Calculated properties

crystal, space group, case, expt., method, VBM depth below vacuum [eV]
LiBeAs, P63mc, "(11-20) surface, 3.8 Å film", -, EV93, 3.54
ZnLiCl3, Cmc21, "sheet, 3 layers", -, HSE06+D3(BJ), 8.72
(100)-oriented TaTiScO6 surface, P42nm, 9.4 Å film, -, r2SCAN meta-GGA, 8.02
(11-20)-oriented Cd3S2Te surface, P3m1, 6.4 Å film, -, r²SCAN+rVV10, 5.84
(11-20)-oriented Cd3Mg2S4Se surface, R3m, 6.2 Å film, -, DFT (PBEsol), 5.95
(100)-oriented Zn2Cd3S5 surface, Imm2, 7.9 Å film, -, r²SCAN+D3(BJ), 6.25
(010)-oriented CdMgSSe surface, Pm, 18.7 Å film, -, HSE12, 6.81
Sr2ZnWO6, I4/m, "(100) surface, 5.5 Å film", -, DFT-LDA, 4.90
HPN2, P212121, "(100) surface, 7.0 Å film", -, HSE06 hybrid DFT, 6.41
(010)-oriented Pb3MgS3Se surface, Cm, 10.2 Å film, -, HSE06 hybrid DFT, 5.03
(100)-oriented WLiRbO4 surface, I-4, 11.5 Å film, -, HSE06 hybrid DFT, 7.63
(100)-oriented Tl4HgS2 surface, P-1, 3.9 Å film, -, vdW-DF-C09, 4.27
(11-20)-oriented SrBaTe2 surface, R3m, 9.4 Å film, -, HISS, 4.91
(110)-oriented Sn2SrCs2S4 surface, C2/m, 7.9 Å film, -, HISS+SOC, 4.45
(110)-oriented chalcopyrite copper gallium telluride surface, -, 6.4 Å film, -, r2SCAN meta-GGA, 5.09
(110)-oriented GaIn2As3 surface, C2221, 11.3 Å film, -, HSE06 hybrid DFT, 4.94
Pb7S2Se2Te3, P-1, "(100) surface, 8.9 Å film", -, AM05, 4.45
(010)-oriented HgSbTeI surface, Cm, 4.2 Å film, -, DFT (PBEsol), 4.98
NaInSi2O6, C2/c, "(001) surface, 7.7 Å film", -, vdW-DF2, 5.81
BaCaZnBi2, Cmc21, "(100) surface, 7.1 Å film", -, HSE06 hybrid DFT, 3.73
TaTe4I, P-1, "sheet, 2 layers", -, DFT-LDA, 5.26
Zn2SnGeAs4, I-4, "(100) surface, 8.6 Å film", -, HSEsol, 5.31
CsPbBr3 (cesium lead bromide), Cmcm, "(100) face, 8.9 Å film", "CsPbBr3 (Pnma): ionisation energy 5.91 eV (film, UPS)", r2SCAN meta-GGA, 5.81
CrSeI, Pmmn, "sheet, 3 layers", -, r²SCAN+rVV10, 5.74
LiBaGaP2, C2/m, "(001) surface, 8.3 Å film", -, vdW-DF-C09, 2.67
(010)-oriented Al2Si2O7 surface, P21/c, 14.0 Å film, -, MS0, 8.09
(100)-oriented δ-TaNO surface, -, 7.8 Å film, -, r2SCAN meta-GGA, 6.55
scheelite-type ScVO4, I41/a, "(001) surface, 13.2 Å film", -, r2SCAN meta-GGA, 8.11
(110)-oriented BaGeP2 surface, I-42d, 5.1 Å film, -, DFT (PBEsol), 4.19
(100)-oriented orthorhombic magnesium tin nitride surface, -, 11.8 Å film, -, MS1, 4.75
(100)-oriented ZnLiRbO2 surface, C2/m, 14.3 Å film, -, r²SCAN+D3(BJ), 2.82
LiBiF4, I41/a, "(101) surface, 4.8 Å film", -, r²SCAN+D4, 7.41